compound, case, theory, remark, result
low-density amorphous InGaZnO4 (5.24 g/cm³), "O atom (neighbours Zn at 1.89 Å (which has 4 O), In at 2.02 Å (5 O), In at 2.09 Å (5 O)), pristine, quenched model 3, 1 eV broadening, energies calibrated against the measured ZnO peak", LAK with a full core hole on r²SCAN geometries, such values missed their lab check; a learned potential made the glass, oxygen K-edge XAS onset (0.25 Mb cross-section threshold) 531.13 eV; O K-edge XAS centroid (528–548 eV) 538.41 eV; O K-edge XAS peak position (1st of 4 peaks) 533.1 eV; O K-edge absorption peak energy (2nd of 4 peaks) 537.1 eV; photon energy at the 3rd of 4 O K-edge absorption maxima 542.1 eV; O K-edge XAS peak position (4th of 4 peaks) 546.8 eV
a-InGaO (In:Ga = 3:1), "O atom (of a hydroxyl; neighbours In at 2.13 Å (which has 6 O), In at 2.27 Å (6 O), In at 2.30 Å (6 O); H at 1.003 Å; 1.0 Å from the defect) at interstitial H (charge +1; as a hydroxyl; nearest metals In at 2.5 Å, In at 2.7 Å, In at 2.7 Å, In at 2.9 Å and In at 3.0 Å), 1 eV broadening, energies calibrated against the measured ZnO peak", r²SCAN with a full core hole, such values missed their lab check; a learned potential made the glass; includes a lasting rearrangement of the glass, oxygen K-edge XAS onset (0.25 Mb cross-section threshold) 533.51 eV; O K-edge XAS centroid (528–548 eV) 539.15 eV; O K-edge XAS peak position (1st of 2 peaks) 535.3 eV; O K-edge absorption peak energy (2nd of 2 peaks) 539.5 eV
a-InZnO (In:Zn = 1:1), "O atom (neighbours Zn at 1.98 Å (which has 4 O), Zn at 1.99 Å (4 O), In at 2.12 Å (6 O), In at 2.38 Å (6 O)), pristine, quenched model 3, 1 eV broadening, energies calibrated against the measured ZnO peak", r²SCAN with a full core hole, such values missed their lab check; a learned potential made the glass, oxygen K-edge XAS onset (0.25 Mb cross-section threshold) 531.84 eV; O K-edge XAS centroid (528–548 eV) 538.30 eV; O K-edge XAS peak position (1st of 2 peaks) 533.9 eV; O K-edge absorption peak energy (2nd of 2 peaks) 538.4 eV
amorphous In-Zn oxide (In:Zn = 1:3), "O atom (of a hydroxyl; neighbours Zn at 2.05 Å (which has 4 O), Zn at 2.09 Å (4 O), Zn at 2.13 Å (5 O); H at 0.968 Å; 0.97 Å from the defect) at interstitial H (charge +1; as a hydroxyl; nearest metals Zn at 2.3 Å, Zn at 2.4 Å, Zn at 2.5 Å, Zn at 2.6 Å and Zn at 2.7 Å), 1 eV broadening, energy scale calibrated to ZnO's measured peak", LAK with a full core hole on r²SCAN geometries, such values missed their lab check; a learned potential made the glass, oxygen K-edge XAS onset (0.25 Mb cross-section threshold) 533.06 eV; O K-edge XAS centroid (528–548 eV) 539.37 eV; O K-edge XAS peak position (1st of 2 peaks) 535.0 eV; O K-edge absorption peak energy (2nd of 2 peaks) 538.9 eV
amorphous indium gallium zinc oxide with an atomic ratio of In:Ga:Zn = 2:1:2, "O atom (neighbours Zn at 1.94 Å (which has 4 O), Ga at 1.96 Å (5 O), Zn at 2.03 Å (6 O), Zn at 2.07 Å (5 O)), pristine, quenched model 3, 1 eV broadening, energies calibrated against the measured ZnO peak", LAK with a full core hole on r²SCAN geometries, such values missed their lab check; a learned potential made the glass, oxygen K-edge XAS onset (0.25 Mb cross-section threshold) 532.45 eV; O K-edge XAS centroid (528–548 eV) 538.69 eV; O K-edge XAS peak position (1st of 2 peaks) 534.7 eV; O K-edge absorption peak energy (2nd of 2 peaks) 539.8 eV
amorphous indium gallium zinc oxide with an atomic ratio of In:Ga:Zn = 10:1:1, "O atom (neighbours In at 2.13 Å (which has 5 O), In at 2.14 Å (5 O), In at 2.16 Å (5 O), In at 2.22 Å (6 O)), defect-free quenched model 3 in its rearranged, lower-energy state, convolved with a 1 eV broadening function, energy axis calibrated on the observed ZnO peak", r²SCAN with a full core hole, such values missed their lab check; a learned potential made the glass, oxygen K-edge XAS onset (0.25 Mb cross-section threshold) 531.52 eV; O K-edge XAS centroid (528–548 eV) 538.70 eV; O K-edge XAS peak position (1st of 4 peaks) 533.3 eV; O K-edge absorption peak energy (2nd of 4 peaks) 536.1 eV; photon energy at the 3rd of 4 O K-edge absorption maxima 540.0 eV; O K-edge XAS peak position (4th of 4 peaks) 545.8 eV
amorphous indium gallium zinc oxide with an atomic ratio of In:Ga:Zn = 5:1:6, "O atom (neighbours Ga at 1.91 Å (which has 4 O), Zn at 2.01 Å (4 O), In at 2.26 Å (5 O), In at 2.28 Å (5 O); 2.14 Å from the defect) at an O vacancy (charge +2; the missing O was bonded to 1 In, 1 Ga and 2 Zn; nearest metals Zn at 2.0 Å, Ga at 2.1 Å, In at 2.3 Å, Zn at 2.8 Å and Zn at 3.0 Å), 1 eV broadening, energies calibrated against the measured ZnO peak", r²SCAN with a full core hole, such values missed their lab check; a learned potential made the glass, oxygen K-edge XAS onset (0.25 Mb cross-section threshold) 531.87 eV; O K-edge XAS centroid (528–548 eV) 538.39 eV; O K-edge XAS peak position (1st of 2 peaks) 534.1 eV; O K-edge absorption peak energy (2nd of 2 peaks) 538.8 eV
amorphous indium gallium zinc oxide with an atomic ratio of In:Ga:Zn = 1:3:6, "O atom (neighbours Ga at 1.86 Å (which has 4 O), Zn at 1.95 Å (4 O), In at 2.15 Å (5 O)), pristine, quenched model 1, 1 eV broadening, energies calibrated against the measured ZnO peak", r²SCAN with half a core hole, such values missed their lab check; a learned potential made the glass, oxygen K-edge XAS onset (0.25 Mb cross-section threshold) 531.42 eV; O K-edge XAS centroid (528–548 eV) 538.89 eV; O K-edge XAS peak position (1st of 4 peaks) 533.6 eV; O K-edge absorption peak energy (2nd of 4 peaks) 534.9 eV; photon energy at the 3rd of 4 O K-edge absorption maxima 537.1 eV; O K-edge XAS peak position (4th of 4 peaks) 543.7 eV